DFT results

With rev-vdW-DF2, we obtain for epsilon-zirconium(II) hydride a d_min(H-H) of 2.201 Å, a nearest H–Zr separation of 2.078 Å and a d_min(Zr-Zr) of 3.325 Å.

With rev-vdW-DF2, we obtain for fluorite-type niobium dihydride (Fm-3m, No. 225) a d_min(H-H) of 2.274 Å, a nearest H–Nb separation of 1.969 Å and a d_min(Nb-Nb) of 3.216 Å.